{"compound": "InGa2Al2Sb5", "space_group": "R3m, no. 160", "method": "PET-MAD-S 1.6 (machine-learned potential)", "remark": "without LO-TO splitting", "highest Γ-point phonon frequency [cm⁻¹]": 320}
{"compound": "InSc5N6", "space_group": "Cm, no. 8", "method": "r2SCAN meta-GGA", "theoretical density [g/cm3]": 4.280, "mean nearest-neighbour distance [angstrom]": 2.148, "a-axis lattice constant [angstrom]": 11.16, "unit cell dimension b [angstrom]": 3.729, "cell parameter along the c axis [angstrom]": 7.902, "lattice parameter β (conventional cell) [°]": 90.28}